Simulation summary

r²SCAN predicts that Ir5Zn2SiB2 in P4/mbm has a shear modulus of 106 GPa and a Young's modulus of 283 GPa.
G₀W₀@r2SCAN gives PbHfTi2O8 in C2/c a computed band gap by G0W0 of 3.69 eV.
r2SCAN0 gives Cs3Ta2As4O12Cl in P21/m a formation energy of -2.1 eV/atom.
r²SCAN gives chromium boride (CrB2) in I41/amd a density of 5.24 g/cm³, an energy above competing phases of 6 meV/atom, a cohesive energy of 5.63 eV/atom and a states at Fermi level of 0.39 per eV per atom. In the lab, CrB2 (AlB2 type, P6/mmm) shows a density of 5.16 g/cm³ (X-ray density).
HSE gives rubidium hafnium telluride (Rb2HfTe3) in P21/c a computed band gap of 0.8 eV.
HSE predicts that calcium magnesium oxide (CaMgO2) in Pnma has a computed band gap of 5.0 eV.
GGA-PBEsol predicts that Y3ThGe3 in R3c (compare: mixture) has a volume in PBEsol of 24.43 Å³ per atom and a formation energy in PBEsol of -0.851 eV per atom.
r²SCAN gives intermetallic Sc9Al in Amm2 a volume of 24 Å³/atom.